Computed values

Q: What does r2SCAN+U give for Co2 F7 (P-1, triclinic) (remark: the magnetic order is undecided)?
A: The maximum local magnetic moment is 3.27 μ_B, the saturation magnetisation μ_0M_s is 0.10 T and the E(lowest non-FM order) − E(FM) is -8 meV per magnetic atom.

Task: estimate the r2SCAN result for NiMnO(SO4) (C2/m).
Answer: maximum local magnetic moment 3.96 μ_B, saturation magnetisation μ_0M_s 0.34 T and E(lowest non-FM order) − E(FM) -37.2 meV per magnetic atom

Q: What does r2SCAN give for Mn3 Os1 Sc2 (P6<sub>3</sub>/mmc, hexagonal)?
A: The maximum local magnetic moment is 3.16 μ_B, the saturation magnetisation μ_0M_s is 0.00 T, the abs(P(E<sub>F</sub>)) is 0.0 % and the E(lowest non-FM order) − E(FM) is -281 meV per magnetic atom.

Q: What does r2SCAN give for Ca1 Gd1 N5 Zr3 (R3m, rhombohedral) (remark: the magnetic order is undecided)?
A: The maximum local magnetic moment is 6.91 μ_B, the saturation magnetisation μ_0M_s is 0.62 T, the abs(P(E<sub>F</sub>)) is 0.0 % and the E(lowest non-FM order) − E(FM) is 1 meV per magnetic atom.

Task: estimate the r2SCAN+rVV10 result for Al2 Fe1 Mn5 (P-4m2, tetragonal).
Answer: maximum local magnetic moment 3.55 μ_B, saturation magnetisation μ_0M_s 0.34 T, abs(P(E<sub>F</sub>)) 75 % and E(lowest non-FM order) − E(FM) -105.8 meV per magnetic atom

Q: What does r2SCAN give for K2HgPdF6 (R-3)?
A: The maximum local magnetic moment is 1.35 μ_B, the saturation magnetisation μ_0M_s is 0.00 T and the E(lowest non-FM order) − E(FM) is -34.1 meV per magnetic atom.

Q: What does r2SCAN give for Fe2 Ni3 Sr1 (P6/mmm, hexagonal)?
A: The maximum local magnetic moment is 3.02 μ_B, the saturation magnetisation μ_0M_s is 0.97 T, the abs(P(E<sub>F</sub>)) is 29 % and the E(lowest non-FM order) − E(FM) is 69 meV per magnetic atom.

Task: estimate the r2SCAN result for Rb3Fe4(PO4)4 (P1) (remark: the magnetic order is undecided).
Answer: maximum local magnetic moment 3.54 μ_B, saturation magnetisation μ_0M_s 0.01 T, abs(P(E<sub>F</sub>)) 6 % and E(lowest non-FM order) − E(FM) 0.0 meV per magnetic atom

Task: estimate the r2SCAN+rVV10 result for Cd1 Cl6 Pd1 Rb2 (Fm-3m, cubic).
Answer: maximum local magnetic moment 1.11 μ_B, saturation magnetisation μ_0M_s 0.00 T and E(lowest non-FM order) − E(FM) -124.6 meV per magnetic atom

Q: What does r2SCAN give for Cu2 Ga3 Mn3 Ni8 (P4/mmm, tetragonal)?
A: The maximum local magnetic moment is 3.63 μ_B, the saturation magnetisation μ_0M_s is 0.88 T, the abs(P(E<sub>F</sub>)) is 7 % and the E(lowest non-FM order) − E(FM) is 56.9 meV per magnetic atom.

Q: What does r2SCAN give for Ca3 Mn4 Si4 (I4/mmm, tetragonal)?
A: The maximum local magnetic moment is 3.59 μ_B, the saturation magnetisation μ_0M_s is 0.00 T, the abs(P(E<sub>F</sub>)) is 0.0 % and the E(lowest non-FM order) − E(FM) is -235 meV per magnetic atom.

Q: What does PBE give for Fe2 Se3 (C2/m, monoclinic)?
A: The maximum local magnetic moment is 2.28 μ_B, the saturation magnetisation μ_0M_s is 0.00 T and the abs(P(E<sub>F</sub>)) is 0.0 %.